compound; space group; case; functional; remark; net spin moment of the cell [μB]; largest spin moment on one atom [μB]
NaIO3 (sodium iodate); Pnma, orthorhombic; V(Na)^{0}, cell size N_atoms = 40; TASK; -; 1; 0.451
RbScTl2Cl6; R3, rhombohedral; Co(Tl) (site 1 of 2), 1-in-6 replacement; BLYP; -; 2; 1.934
Rb2LiAlF6; P-3m1, trigonal; Si(Al), 1-in-6 replacement; HSE06; doubtful; 0.250; 0.008
ordered Cd0.5Zn0.5O; Cm, monoclinic; V(Zn)^{0} (site 3 of 4), cell size N_atoms = 32; r2SCAN+D3(BJ)-ATM; doubtful: the moment doesn't fit the electron count, so bands are partly filled on this k-mesh; 1.866; 0.407
fergusonite lutetium niobate; C2/c, monoclinic; Sr(Lu), 1-in-4 replacement; WC; -; 0.928; 0.096
In4Ga2PAs5; P1, triclinic; Ti(In) (site 1 of 4), 1-in-12 replacement; PBEsol; doubtful: the moment doesn't fit the electron count, so bands are partly filled on this k-mesh; 0.889; 0.652
MgMnHfSe4; Imma; neutral Mn vacancy, 28-atom cell; HISS; -; 5; 4.572
CdHgZnTe3; P3m1, trigonal; Ga(Cd) (site 2 of 2), 1-in-8 replacement; r2SCAN; doubtful: the moment doesn't fit the electron count, so bands are partly filled on this k-mesh; 0.556; 0.120
CaWO4; I41/a; Bi substituting for Ca, 1 in 8; GAM; -; 1.001; 0.284
InS (indium monosulfide); -; Sn(In) in a sheet, 1-in-18 replacement; PBEsol+D3(BJ); doubtful; 0.500; 0.100
C-type gadolinia; -; Mo(Gd) (site 2 of 2), 1-in-16 replacement; r2SCAN; -; 108; 6.918
ZnMn2SnO6; R3, rhombohedral; P(O) (3-fold site), 1-in-24 replacement; LDA; -; 31; 4.473